[r²SCAN on HSE06 geometries] HfO2 (Pca21, no. 29), titanium-silicon pair (Ti_Hf–Si_Hf), charge +1, spin 1/2, about C1 symmetry, nucleus: Hf with 7 O at 2.00 to 2.58 Å, 2.58 Å from the atom with the most spin (remark: a lower, rearranged state exists; the electron may be partly the host's own): spin density integrated over the atom's Voronoi cell = -0.004 electrons
[DD-PBE0 on HSE06 geometries] 4H-SiC (P63mc), P on C's site next to vanadium (V, which isn't a vacancy) on Si's site, 4H polytype, charge 0, spin 1, on the quasi-cubic site of C and the quasi-cubic site of Si, about C3v symmetry, nucleus: V with 4 C at 1.99 to 2.47 Å and 1 P at 2.28 Å, part of the defect and with the most spin: spin density integrated over the atom's Voronoi cell = 1.694 electrons